Computed values

HSE predicts that Cl5 Cs2 Rh1 [P4/mmm, no. 123] has a magnetic moment of 0.00 μB per atom. GGA-PBEsol predicts that La3 O7 Pt2 [I4/mmm, no. 139] has a volume of 13.8 Å³ per atom. r2SCAN+D3(BJ) gives Cl1 Te1 [P-1, no. 2] (remark: doubtful) an electron effective mass of 0.32 electron masses. OFR2 predicts that Fe5 Ir1 [P4/mmm, no. 123] has a density of states within about 0.2 eV of the Fermi level of 0.950 states/eV per atom, a spin polarisation near the Fermi level of 18.97 % and a largest spin moment on one atom of 2.657 μB. PET-OMAD-S (machine-learned potential) predicts that Cd3 S1 Te2 [P3m1, no. 156] has a shear modulus (Hill average) of 13.75 GPa, a Young's modulus (Hill average) of 37.37 GPa, an elastic constant C11 of 62.10 GPa, an elastic constant C12 of 36.16 GPa, an elastic constant C13 of 31.85 GPa and an elastic constant C33 of 75.69 GPa. r2SCAN+rVV10 predicts that Ni1 Se4 W1 [P2/c, no. 13] has a volume of 18.9 Å³ per atom. r²SCAN gives Cu2 Hg1 S4 Sb1 [I-42m, no. 121] a density of 5.450 g/cm³, a mean distance to the nearest neighbour of 2.367 Å, a lattice constant a of 5.607 Å, a lattice constant c of 11.20 Å and a mean distance from the Hg site to its 4 nearest neighbours of 2.579 Å. GGA-PBEsol predicts that LaPtAlGe [Cmcm] (+2% uniaxial strain along [010]) has a computed band gap of 0.00 eV. SevenNet-0 (machine-learned potential) gives C5 Nb1 Si3 Ta1 [P3m1, no. 156] (uniaxial [1-100] strain of +1%) a volume of 11.9 Å³ per atom. GGA-PBEsol gives MgCd2SnO4 [Imm2] a volume of 16.6 Å³ per atom. HSE gives Zr2TiSnS8 [P-3m1] (remark: doubtful: it includes the strain energy of another functional's geometry) a formation energy of -1.29 eV per atom. GGA-PBEsol gives Pt1 Sb1 Sr1 [P6_3/mmc, no. 194] a volume of 26.3 Å³ per atom. PET-OMat-S (machine-learned potential) predicts that Ti2AlN MAX phase has a volume of 13.3 Å³ per atom. LAK gives Al2 Pd5 Y1 [I4/mmm, no. 139] (external pressure of 10 GPa) a density of states within about 0.2 eV of the Fermi level of 0.243 states/eV per atom. r²SCAN predicts that Au1 Ba2 La1 [Pmmn, no. 59] has a density of 5.636 g/cm³, a mean distance to the nearest neighbour of 3.156 Å, a lattice constant a of 4.206 Å, a lattice constant b of 11.58 Å, a lattice constant c of 7.385 Å and a mean distance from the La site to its 2 nearest neighbours of 2.940 Å. evGW0@r2SCAN gives As2 Ga2 In3 Sb3 [C2, no. 5] a computed band gap of 0.55 eV.